Calculated properties

With WC, we obtain for Y2SnC in P63/mmc (remark: doubtful: it includes the strain energy of another functional's geometry) a formation energy of -0.7 eV atom⁻¹. With PBEsol+U, we obtain for a N dopant on an O site in Ba2O6SnTi in Fm-3m (1 out of 24) a net μ_spin per cell of 1 μ_B and a highest spin magnetic moment among all atomic sites of 0.610 μ_B.